First-principles data

formula  system  theory  remark  effective screening length [angstrom]
TiN/o-HfO$_{2}$/TiN stack in short circuit ((001)-oriented Pca2_1 film, Ti-terminated (111) electrodes)  8 cation planes thick, rock-salt TiN strained to fit the film, abrupt single-domain model, polarization counted from cubic fluorite, with 1 O removed for each outermost cation at its top interface, at the bottom electrode  r²SCAN+rVV10  this method missed its lab check; includes any change in the interface's bonding  -0.023